Computed values

| Formula | System | Method | Remark | Vertical level above valence band of InP (charge 0 to +1) [eV] | Relaxation energy after the vertical transition (charge 0 to +1) [eV] | Mass-weighted displacement ΔQ between the charge states (+1/0) [amu^½ Å] |
|---|---|---|---|---|---|---|
| interstitial H near the Al$_{2}$O$_{3}$/In-terminated InP(001) interface | 0.3 Å into the InP from interface 2, the lower cation-terminated (001) face of InP against Al2O3, bonded to 1 O at charge +1, bonded to 1 O at charge -1 | HSE06 | one site in one model; one charge is only metastable; includes a wider rearrangement of the stack; the H stays a proton, with its electrons on the stack's own atoms; this method missed its lab check; includes rebonding | 1.11 | 0.50 | 5.5 |